Calculated properties

| Crystal | Symmetry | Case | Method | Result |
|---|---|---|---|---|
| hcp Hf | P6₃/mmc | (0001) surface plane, 7.5 Å thin film | r²SCAN | nearest-neighbor distance averaged over all atoms 3.043 Å; slab thickness between the outermost nuclei 4.840 Å; minimum distance between any two atoms 3.043 Å |
| MgLa2 | Cmcm | (100) surface, 3.8 Å film | r²SCAN | nearest-neighbor distance averaged over all atoms 3.385 Å; slab thickness between the outermost nuclei 1.933 Å; minimum distance between any two atoms 3.367 Å |
| Ag₄Sn₂Se₅ | R3̄m | (101̄1) surface plane, 7.2 Å thin film | r²SCAN | nearest-neighbor distance averaged over all atoms 2.611 Å; slab thickness between the outermost nuclei 6.388 Å; minimum distance between any two atoms 2.511 Å |
| Ta4Mo3 | R3m | (11-20) surface, 4.5 Å film | r²SCAN | nearest-neighbor distance averaged over all atoms 2.596 Å; slab thickness between the outermost nuclei 2.382 Å; minimum distance between any two atoms 2.486 Å |
| SnSi₃C₂Ge₂ | Fmm2 | (110) surface plane, 4.9 Å thin film | r²SCAN | nearest-neighbor distance averaged over all atoms 1.994 Å; slab thickness between the outermost nuclei 3.605 Å; minimum distance between any two atoms 1.811 Å |
| Hf6CN2 | P-31m | (11-20) surface, 5.6 Å film | r²SCAN | nearest-neighbor distance averaged over all atoms 2.167 Å; slab thickness between the outermost nuclei 4.252 Å; minimum distance between any two atoms 2.088 Å |
| Ca2Mg5Y | I4/mmm | (100) surface, 5.3 Å film | r²SCAN | nearest-neighbor distance averaged over all atoms 3.109 Å; slab thickness between the outermost nuclei 2.905 Å; minimum distance between any two atoms 2.985 Å |
| Sc₄GaC₂Bi | P6̄m2 | (112̄0) surface plane, 6.7 Å thin film | r²SCAN | nearest-neighbor distance averaged over all atoms 2.303 Å; slab thickness between the outermost nuclei 6.056 Å; minimum distance between any two atoms 2.110 Å |
| ScClI₂ | C2/m | nanosheet, layer number N = 1 | r2SCAN+D3(BJ) | nearest-neighbor distance averaged over all atoms 2.690 Å; thickness between the outermost atoms 3.410 Å; lattice parameter along the a axis 7.167 Å; b-axis length 11.75 Å |
| Nb₈Rh | I4/mmm | (110) surface plane, 20.5 Å thin film | r²SCAN | nearest-neighbor distance averaged over all atoms 2.784 Å; slab thickness between the outermost nuclei 18.24 Å; minimum distance between any two atoms 2.724 Å |
| RbCl2 | I4/mmm | (100) surface, 9.0 Å film | HSE | nearest-neighbor distance averaged over all atoms 2.675 Å; slab thickness between the outermost nuclei 6.902 Å; minimum distance between any two atoms 2.047 Å |
| HfRuPdGa | I4̄m2 | (100) surface plane, 8.4 Å thin film | r²SCAN | nearest-neighbor distance averaged over all atoms 2.649 Å; slab thickness between the outermost nuclei 6.531 Å; minimum distance between any two atoms 2.603 Å |
| HfZrS4 | C2/c | sheet, 2 layers | HSE06+D3 | nearest-neighbor distance averaged over all atoms 2.537 Å; thickness between the outermost atoms 8.890 Å; average spacing between adjacent layers 6.012 Å |
| NbW₃Mo₆ | P2₁/m | (010) surface plane, 8.9 Å thin film | r²SCAN | nearest-neighbor distance averaged over all atoms 2.663 Å; slab thickness between the outermost nuclei 6.779 Å; minimum distance between any two atoms 2.620 Å |
| Mo₃N₂ | R3̄m | (101̄1) surface plane, 4.9 Å thin film | r²SCAN | nearest-neighbor distance averaged over all atoms 2.093 Å; slab thickness between the outermost nuclei 3.363 Å; minimum distance between any two atoms 2.077 Å |
| PdAuNiSn2 | P3m1 | (11-20) surface, 4.4 Å film | r²SCAN | nearest-neighbor distance averaged over all atoms 2.633 Å; slab thickness between the outermost nuclei 2.563 Å; minimum distance between any two atoms 2.558 Å |